Calculated properties

1. Sc₄Y₅Mg(101) surface (P4/mmm, no. 123), 10.2 Å film: DFT-r2SCAN work function 3.20 eV
2. CuY₃Mg₃Ge₂(101̄0) surface (P6̄2m, no. 189), 18.6 Å film: MS-PBEl density of states within about 0.2 eV of the Fermi level 0.401 states/eV per atom
3. In₂ScCu₃O₆ (C2/m, no. 12): DFT-r2SCAN electron effective mass 0.62 electron masses
4. Zr₃YC₂S₂ (P3m1, no. 156): N12 (remark: doubtful: it includes the strain energy of another functional's geometry) formation energy -1.28 eV per atom
5. strontium zinc oxide (R3̄m, no. 166): vdW-DF-cx electron effective mass 0.50 electron masses
6. Rb2PdF3Br (Amm2): vdW-DF3-opt1 (remark: doubtful) electron effective mass 1.44 electron masses
7. yttrium(III) selenide (C2/m, no. 12), neutral Vac_Y defect (site 1 of 3), 30-atom cell, Se-rich: PET-OMat-S+D3(BJ) (machine-learned potential) formation energy 3.33 eV
8. Cr2MoVO6 (R3), neutral V vacancy, 40-atom cell, from the pure elements: DFT-r2SCAN (remark: doubtful: it includes the strain energy of another functional's geometry) formation energy 3.61 eV
9. Sn₄Ni₃PdSr₂ (P4̄m2, no. 115), neutral Ni_Sn defect (site 3 of 3), 30-atom cell: DFT-HSE06 density of states within about 0.4 eV of the Fermi level 0.438 states/eV per atom
10. diniobium carbide(101̄0) surface (P3̄m1, no. 164), 5.4 Å film: DFT (LDA) density of states within about 0.2 eV of the Fermi level 1.065 states/eV per atom
11. SrRuFeGe2 (I-4m2): WC (remark: doubtful: it includes the strain energy of another functional's geometry) formation energy -0.40 eV per atom
12. BiSc₂Se(101̄0) surface (R3̄m, no. 166), 5.7 Å film: DFT-PBEsol work function 3.65 eV
13. V4SbSe8 (F-43m), (001) surface, 10.2 Å film: DFT-PBEsol density of states within about 0.2 eV of the Fermi level 0.548 states/eV per atom, spin polarisation near the Fermi level -27.76 %, largest spin moment on one atom 1.008 μB
14. AuInTe2 (I-42m), (001) surface, 13.8 Å film: HSEsol (remark: doubtful: it includes the strain energy of another functional's geometry) surface energy 0.07 J/m²
15. B2 AlPd, Mg_Pd defect, 1 in 16: SOGGA11 density of states within about 0.4 eV of the Fermi level 0.327 states/eV per atom
16. triclinic bismuth tantalate, Pd_Ta defect (site 1 of 2), 1 in 4: DFT-HSE06 net spin moment of the cell 1 μB, largest spin moment on one atom 0.287 μB